crystal; symmetry; system; functional; result
monoclinic SrV3O8; C2/m; (110) facet, 4.7 Å thick; GGA-PBEsol; surface energy 0.43 J/m2
trigonal Ta3Si5C8; P3m1; Ge substitutional on C (site 3 of 8), 12.5% Ge doping; sX-LDA; DOS within ~0.4 eV of EF 0.282 states/eV per atom
Y2PtZn3; Pmm2; -; HSE; DOS within ~0.4 eV of EF 0.518 states/eV per atom
monoclinic Sc5GeS5; C2/m; -; GGA-PBEsol; frequency of the lowest Γ-point optical mode (negative values denote imaginary frequencies) 119.9 1/cm
tetragonal Ir3Si; I4/mcm; Zn substitutional on Si, 1 out of 8; SevenNet-0 (machine-learned potential); substitutional energy 1.68 eV
tetragonal IrCo5Ni; I4mm; -; r2SCAN-L; "DOS within ~0.2 eV of EF 1.159 states/eV per atom; spin polarization near the Fermi level -45.92 %; largest local magnetic moment (spin contribution) 1.789 Bohr magnetons"
Nb2Co7; -; (001) slab, around 12 angstroms thick, outermost cobalt swapped out for ruthenium; HSE; calculated Eg 0.00 eV
orthorhombic ordered Sn0.25Ge0.125Si0.625; Cmm2; neutral Ge-site vacancy, 32 atoms/cell; LDA; calculated energy of the lowest unoccupied state relative to the highest occupied state 0.000 eV
tetragonal germanium (Ge); P42/mnm; (100) facet, film thickness: 11.2 Å, termination: H; HSE; "centre-to-centre vertical distance between the film's highest and lowest atoms other than hydrogen 10.10 Å; minimum interatomic distance excluding H atoms 2.431 Å"
monoclinic Ca2Hf3O8; C2/m; (100) facet, 5.2 Å thick; r²SCAN; ionization potential (IP) 4.36 eV
trigonal MgCdZn2Te4; P3m1; (11-20) facet, 11.0 Å thick; HISS; calculated Eg 3.03 eV
NbAu2; Cmcm; -; GGA-PBEsol; formation energy from the elements -0.14 eV per atom